r²SCAN+U+rVV10 run on Cl8 Mn1 Pb2 Sn1 [P2/m, #10] finished: Curie Weiss temperature = -4.9 K
r2SCAN run on Al4 Ga3 [Immm, #71] finished: reflectance (450 nm) = 93 %, reflectance (550 nm) = 93 %, reflectance (633 nm) = 92 %, reflectance (650 nm) = 92 %
r2SCAN run on Co3 Ga4 Mn1 [P4/mmm, #123] finished: permittivity at 633 nm (ε1) = 4.0, permittivity at 633 nm (ε2) = 17
r²SCAN+rVV10 run on FrCeAgTe3 [P21/m] finished: formation energy = -1.1 eV/atom
r2SCAN run on S1 Sn1 Ti2 [R3m, #160] finished: mean Bader basin volume (Ti) = 11.3 Å³, mean Bader basin volume (Sn) = 28.0 Å³, mean Bader basin volume (S) = 20.0 Å³
r²SCAN+U+rVV10 run on Fe2SnBr8 [C2/m] finished: net magnetic moment = 0.0 μB/atom
r2SCAN run on La2Fe4Sb5 [Cm] finished: nearest neighbours (Fe–Fe) = 2.38 Å, nearest neighbours (Fe–Sb) = 2.54 Å, nearest neighbours (Sb–Sb) = 3.11 Å, nearest neighbours (La–Sb) = 3.32 Å
r2SCAN run on TaRuSb [F-43m] finished: shear modulus = 77.9 GPa, Young's modulus = 206 GPa, Poisson ratio = 0.32, density = 11.5 g/cm³, hydrostatic bulk modulus = 192 GPa, universal anisotropy index = 0.00
r²SCAN+rVV10 run on LiScI4 [C2/m] finished: energy above hull = 11 meV/atom, cohesive energy = 3.34 eV/atom, density = 4.55 g/cm³, formation energy with spin-orbit coupling = -1.385 eV/atom
r2SCAN run on Ca1 F6 Hf1 [Cmme, #67] finished: volume = 13 Å³/atom
HSE06 run on Li8 Np1 S6 [R-3, #148] finished: calculated band gap = 3.0 eV
r2SCAN run on Au1 Pd9 Sn2 [P4/mmm, #123] finished: colour CIELAB (L*) = 82, colour CIELAB (a*) = 2, colour CIELAB (b*) = 3, colour CIELAB (C*) = 4
r2SCAN run on Ca1 Co1 Zn1 [Cm, #8] finished: bulk modulus = 60 GPa
r2SCAN run on Zr4FeAg [P4/mcc] finished: electrons per atom (filled shells, Zr 4d) = 3.1, band centre from the Fermi level (filled shells, Zr 4d) = -1.47 eV, electrons per atom (filled shells, Fe 3d) = 6.9, band centre from the Fermi level (filled shells, Fe 3d) = -1.93 eV, electrons per atom (filled shells, Ag 4d) = 9.7, band centre from the Fermi level (filled shells, Ag 4d) = -5.63 eV
r²SCAN+rVV10 run on C12H7CeN2O7 [Cc, #9] finished: formation energy = -0.7 eV/atom
r2SCAN run on weberite-type La3TaO7 finished: electron mass (along c) = 0.74 m_e, electron mass (along a) = 8.9 m_e, electron mass (along b) = 11 m_e
r2SCAN run on Ba3Mg2Sn9 [Immm] finished: formation energy = -0.4 eV/atom
r2SCAN run on SrRh2Si2 [Fddd] finished: states at the Fermi level = 0.33 per eV per atom
r²SCAN+U run on α-sodium vanadyl phosphate finished: electron density of states mass = 7.8 m_e, effective density of conduction states at 300 K = 5.5e+20 per cm³, distance to the next conduction band of its spin = 0.00 eV, hole mass = 5.1 m_e, hole density of states mass = 11 m_e, effective density of valence states at 300 K = 8.9e+20 per cm³
r2SCAN run on Cl7 K2 Nb3 O5 [C2/c, #15] finished: energy above hull = 0.0 meV/atom, cohesive energy = 4.92 eV/atom, density = 2.97 g/cm³
r2SCAN run on Au1 Ba1 Ca1 Pd1 [R3m, #160] finished: nearest neighbours (Ca–Pd) = 2.92 Å, nearest neighbours (Ca–Au) = 2.96 Å, nearest neighbours (Ba–Pd) = 3.39 Å
r2SCAN run on Ag1 Ir1 Pt2 [R-3m, #166] finished: unscreened plasma energy of free electrons = 5.92 eV, least unscreened plasma energy over polarisations = 3.92 eV, plasmonic quality −ε1/ε2 at 633 nm = 0.73, sunlight absorbed by an opaque piece = 23 %, daylight through a 10 nm film = 18 %, width of hyperbolic range = 0.00 eV
r²SCAN+rVV10 run on SrMnGe2S6 [C2/c] finished: field gradient Vzz (Sr) = 2.47 ×10²¹ V/m², field gradient's asymmetry (Sr) = 0.52, quadrupole coupling size (Sr) = 18.2 MHz, highest NQR line (Sr) = 2.97 MHz, field gradient Vzz (Mn) = -8.19 ×10²¹ V/m², field gradient's asymmetry (Mn) = 0.02
r2SCAN run on ordered Ba2Ge0.5Si0.5 [R-3m, #166] finished: energy above hull = 34 meV/atom, cohesive energy = 3.29 eV/atom, density = 4.21 g/cm³